First-principles data

| Formula | System | Functional | Remark | E_seg vs. substitutional solute in bulk Rh (E_seg < 0: segregation favored) [eV] |
|---|---|---|---|---|
| Zn segregated at the Σ7 (321)[1̄11] symmetric tilt grain boundary in fcc Rh | solute on the Rh site 1.4 Å away from the interface plane, boundary area of 0.81 nm² per solute atom | r²SCAN | this method missed its lab check | -0.04 |